{"compound": "polar orthorhombic HfO2 (space group 29) with cation-site Mg at 3.12% and compensating O vacancies on 1.56% of the O sublattice", "system": "ε = -1% (biaxial), (111) film, Hf31MgO63 SQS supercell, uniform P reversal, spacer and polar layers trading places", "method": "HSE06 on r2SCAN+rVV10 geometries", "remark": "another path to the same state is lower", "computed band gap (at the transition state) [eV]": 5.68}
{"compound": "reaction 3 Ir(acac)3(g) + 1/2 Si2Cl6(g) + 15 H2(g) → Ir3Si(s) + 9 CH3CHCH2(g) + 9 CH2CO(g) + 3 HCl(g) + 9 H2O(g)", "system": "acac: acetylacetonate", "method": "optB88-vdW//rev-vdW-DF2", "remark": "this method missed its lab check, putting depositions too far uphill", "electronic reaction energy [eV]": 10.20, "reaction free energy with each gas at 1 bar (200 °C) [eV]": -1.28, "reaction free energy with each gas at 1 bar (300 °C) [eV]": -3.80, "reaction free energy with each gas at 1 bar (400 °C) [eV]": -6.24}
{"compound": "beta-Ga2O3", "system": "nitrogen at the oxygen position (NO), 3-coordinated O site shared by two Ga tetrahedra, net charge +1, nitrogen shifted off the lattice site, phonon–carrier scattering omitted, orientation-averaged", "method": "HSE06 (partly with r2SCAN force constants) + T-matrix and Boltzmann transport", "remark": "the same calculation in r2SCAN missed its lab check on dopants that give free carriers; the defect's scattering is probably a little low", "lattice thermal conductivity at 300 K (1e17 defects/cm³) [W/(m K)]": 16.2, "lattice thermal conductivity at 300 K (1e18 defects/cm³) [W/(m K)]": 16.2, "lattice thermal conductivity at 300 K (1e19 defects/cm³) [W/(m K)]": 16.1, "lattice thermal conductivity at 300 K (1e20 defects/cm³) [W/(m K)]": 14.7, "lattice thermal conductivity at 300 K (1e21 defects/cm³) [W/(m K)]": 10.2}
{"compound": "the gas-phase reaction P(NHtBu)3 → P(NHtBu)2 + NHtBu", "method": "a collision-limit estimate on r2SCAN-D4//PBE0-D3(BJ)", "remark": "not checked against measurements", "log10 of an upper bound on the high-pressure rate constant in s⁻¹ (200 °C)": -9.5, "log10 of an upper bound on the high-pressure rate constant in s⁻¹ (300 °C)": -4.0, "log10 of an upper bound on the high-pressure rate constant in s⁻¹ (400 °C)": -0.2}
{"compound": "gas-phase reaction MoOF4 + Si(OH)(CH3)(OSiH3)2 → MoO(OSi(CH3)(OSiH3)2)F3 + HF", "system": "second reactant: a molecular model of a silanol beside a methyl; surface modeled: a low-k organosilicate", "method": "ωB97M-V//ωB97X-D3(BJ)", "remark": "not checked against measurements; the new group bends back onto the metal, which a surface may not allow", "reaction enthalpy at 298 K [kJ/mol]": -20.0, "Gibbs energy of reaction at 100 °C and 1 bar [kJ/mol]": 1.2, "Gibbs energy of reaction at 200 °C and 1 bar [kJ/mol]": 6.9, "Gibbs energy of reaction at 300 °C and 1 bar [kJ/mol]": 12.3, "Gibbs energy of reaction at 400 °C and 1 bar [kJ/mol]": 17.7}
{"compound": "wurtzite-structure AlN with 4.17% of its cation sites occupied by La", "system": "0 GPa, one Al46La2N48 quasirandom supercell, lowest of the unconstrained ferroelectric switching paths found, 48 formula units", "method": "LDA", "remark": "not checked against measurements", "switching barrier [meV per formula unit]": 83.1}
{"compound": "aqueous conversion of [Fe(C2H3N3)2(H2O)4]³⁺ (octahedral, sextet, ligand bound by 2 ring N, protonated at ring N ×2) to [Fe(C2H3N3)(C2H4N3)(OH)(H2O)3]³⁺ (octahedral, sextet, ligand bound by 2 ring N, protonated at ring N ×3)", "system": "balanced by liquid water; ligand, in any protonation state: 1,2,4-triazole", "method": "PBE0-D3(BJ)/SMD//B3LYP-D4 with no outer waters", "remark": "not checked against measurements", "standard Gibbs energy change at 25 °C [kJ/mol]": -4.1}
{"compound": "bare Si(001)-(2×1) surface, biaxial strain +1.5%", "system": "reaction S (adatom) + Si (top layer) → S (top layer) + Si (adatom) (an adatom's exchange into the top layer), periodic surface cell, 2.44 nm²", "method": "transition-state theory on rev-vdW-DF2//r2SCAN+rVV10", "remark": "not checked against measurements; a bare dimer is flat rather than buckled in some state; a higher saddle may lie on the way; a structure isn't fully relaxed; its electronic state is in doubt; on this stretched face a flat dimer may be lower; the path was followed in a higher electronic state", "log10 of the rate constant of crossing the barrier in s⁻¹ (400 °C)": 1.7, "log10 of the rate constant of crossing the barrier in s⁻¹ (600 °C)": 4.4, "log10 of the rate constant of crossing the barrier in s⁻¹ (800 °C)": 6.1, "log10 of the rate constant of crossing the barrier in s⁻¹ (1000 °C)": 7.2}